Computed values

Hg₆Si₂O₇ [C2/m] / DFT-r2SCAN / stiffness matrix element C46 5.9 GPa